chalcopyrite AgAlS₂, holes by r2SCAN + spin-orbit coupling -> maximum PF/τ at 300 K 30 ×10¹⁰ W/(m K² s), maximum PF/τ at 600 K 37 ×10¹⁰ W/(m K² s), maximum PF/τ at 900 K 36 ×10¹⁰ W/(m K² s)
Zn₂SnSiAs₄ (I-42m), holes by r2SCAN + spin-orbit coupling (remark: The undoped crystal's own electrons and holes change the coefficient by 10 μV/K or more up to 10¹⁹ per cm³ at 600 K and up to 10¹⁹ at 900 K, and the second set's often at heavier doping and lower temperature too. Those values, of which some even have their sign reversed, hang on the gap, and on giving electrons and holes the same relaxation time. r2SCAN usually makes a gap too narrow. HSE06 gives these bands a gap of 0.69 eV) -> (PF/τ)_max (300 K, abs(S) ≥ 100 μV/K) 7.2 ×10¹⁰ W/(m K² s), (PF/τ)_max (600 K, abs(S) ≥ 100 μV/K) 32 ×10¹⁰ W/(m K² s)
Ge₃Te₂Se (C2/m), holes by r2SCAN + spin-orbit coupling (remark: The undoped crystal's own electrons and holes change the coefficient by 10 μV/K or more up to 10¹⁸ per cm³ at 300 K, up to 10¹⁹ at 600 K and up to 10²⁰ at 900 K, and the second set's often at heavier doping and lower temperature too. Those values hang on the gap, and on giving electrons and holes the same relaxation time. r2SCAN usually makes a gap too narrow. HSE06 gives these bands a gap of 0.31 eV) -> maximum PF/τ at 300 K 40 ×10¹⁰ W/(m K² s), maximum PF/τ at 600 K 98 ×10¹⁰ W/(m K² s), maximum PF/τ at 900 K 150 ×10¹⁰ W/(m K² s)
Ca4PNSe (Cmcm), electrons by r2SCAN + spin-orbit coupling -> maximum PF/τ at 300 K 3.1 ×10¹⁰ W/(m K² s), maximum PF/τ at 600 K 8.3 ×10¹⁰ W/(m K² s), maximum PF/τ at 900 K 15 ×10¹⁰ W/(m K² s)
3R-ZrCl₂ (R3m), holes by HSE06 + spin-orbit coupling -> maximum PF/τ at 300 K 15 ×10¹⁰ W/(m K² s), maximum PF/τ at 600 K 32 ×10¹⁰ W/(m K² s), maximum PF/τ at 900 K 47 ×10¹⁰ W/(m K² s)
half-Heusler HoNiSb, electron transport by HSE06 -> maximum PF/τ at 300 K 21 ×10¹⁰ W/(m K² s), maximum PF/τ at 600 K 53 ×10¹⁰ W/(m K² s), maximum PF/τ at 900 K 89 ×10¹⁰ W/(m K² s)
NaMgAs (sodium magnesium arsenide) (P4/nmm), holes by HSE06 + spin-orbit coupling -> maximum PF/τ at 300 K 17 ×10¹⁰ W/(m K² s), maximum PF/τ at 600 K 41 ×10¹⁰ W/(m K² s), maximum PF/τ at 900 K 60 ×10¹⁰ W/(m K² s)
CaHI (P4/nmm), holes by HSE06 + spin-orbit coupling -> (PF/τ)_max (600 K, abs(S) ≥ 100 μV/K) 14 ×10¹⁰ W/(m K² s)
SrB₂O₄ (Pbcn), holes by r2SCAN + spin-orbit coupling -> maximum PF/τ at 300 K 13 ×10¹⁰ W/(m K² s), maximum PF/τ at 600 K 21 ×10¹⁰ W/(m K² s), maximum PF/τ at 900 K 22 ×10¹⁰ W/(m K² s)
Ca₃Ga₃SbSi₂O₁₄ (P321), holes by HSE06 + spin-orbit coupling (remark: The holes are so heavy that they may hop rather than move in bands, which the calculation assumes) -> maximum PF/τ at 300 K 11 ×10¹⁰ W/(m K² s), maximum PF/τ at 600 K 13 ×10¹⁰ W/(m K² s), maximum PF/τ at 900 K 13 ×10¹⁰ W/(m K² s)
Ca2MgSi2O7 (P-421m), holes by HSE06 + spin-orbit coupling -> maximum PF/τ at 300 K 21 ×10¹⁰ W/(m K² s), maximum PF/τ at 600 K 34 ×10¹⁰ W/(m K² s), maximum PF/τ at 900 K 36 ×10¹⁰ W/(m K² s)
Be₂(BO₃)F (R-3c), holes by r2SCAN + spin-orbit coupling -> maximum PF/τ at 300 K 13 ×10¹⁰ W/(m K² s), maximum PF/τ at 600 K 32 ×10¹⁰ W/(m K² s), maximum PF/τ at 900 K 44 ×10¹⁰ W/(m K² s)